Task: estimate the rev-vdW-DF2 result for AlBN$_2$ in Cm, #8 (-0.5% (100) biaxial strain).
Answer: atomic volume 9.0 Å3/atom